Within r²SCAN+rVV10, CsRb₂PaCl₈ (space group P2/m) is found to have a computed smallest direct gap including spin–orbit coupling (SOC) of 0.52 eV.

LaRh₆Sn₄ (space group P6̄m2) was studied in r²SCAN, where its modulus of elasticity in shear equals 53.0 GPa, its E equals 143 GPa, its transverse contraction ratio equals 0.35, its density equals 10.1 g/cm³, its bulk modulus B equals 157 GPa and its universal anisotropy index A^U equals 0.19.